Computed values

HfSn2Se6 (space group C2/m), neutral Se self-interstitial (Se_i), 27-atom cell, from the pure elements by optB86b-vdW (remark: doubtful: it includes the strain energy of another functional's geometry) => defect formation enthalpy ΔH_f 1.10 eV
ZnAuGe2 (space group Pmn2_1), (1 0 0) facet, 4.0 Å film by revPBE => density of states N(E) averaged over approximately E_F ± 0.2 eV 0.481 states/eV per atom
WTiO4 (space group P2_1/c), (0 0 1) facet, 5.0 Å film by optB88-vdW (remark: doubtful: it includes the strain energy of another functional's geometry) => specific surface energy 1.30 J/m²
Na3In2CoO6 (space group C2/m), (0 1 0) facet, 4.7 Å film by r²SCAN => electron affinity χ 3.02 eV
GeSi2C2Sn (space group P3m1), (11-20) surface, 5.2 Å film by GGA-PBE => valence band maximum below the vacuum level 4.40 eV
Co4HfZrSi3Ge (space group Amm2) by LDA => density of states N(E) averaged over approximately E_F ± 0.4 eV 0.584 states/eV per atom, Co4HfZrSi4–Co4HfZrGe4 mixing energy (Cmmm endmembers as reference) 1.790 meV atom⁻¹
Bi2BrICl4, sheet by PBE+D3(BJ) (remark: doubtful: it includes the strain energy of another functional's geometry) => mixing enthalpy ΔH_mix with respect to Bi2BrI5 and Bi2BrCl5 in the same 2D structure 2.510 meV atom⁻¹
Hf3ZrN4 (space group Pm-3m) by AM05 => density of states N(E) averaged over approximately E_F ± 0.4 eV 0.291 states/eV per atom
AlInGaPSb2 (space group P2_1), neutral Sb-on-P antisite defect (SbP), 24-atom cell, from the pure elements by LDA (remark: doubtful: it includes the strain energy of another functional's geometry) => defect formation enthalpy ΔH_f 0.30 eV
Cs2InAlBr2Cl4 (space group I4/mmm) by GGA-PBE => hole effective mass (harmonic mean over directions) 0.928 m_0, max. Γ phonon freq. (computed cell) 326.0 cm^-1
FePbGeTaO6 (space group F-43m) by GGA-PBE (remark: doubtful: the cell and its end members may not have kept one structure) => FePb2TaO6–FeGe2TaO6 mixing energy (Fm-3m endmembers as reference) 48.66 meV atom⁻¹
LiAl5O8 (space group Pmna) by GGA-PBEsol (remark: doubtful) => hole effective mass (harmonic mean over directions) 1.977 m_0